At the GFN1-xTB (tight binding) level, zinc blende CSi shows an energy relative to the P3m1 structure of -679.5 meV/atom.
At the DFT (PBEsol) level, Zn2SSe (space group R3m) (remark: doubtful: it includes the strain energy of another functional's geometry) shows an energy relative to the P3m1 structure of -3.50 meV/atom.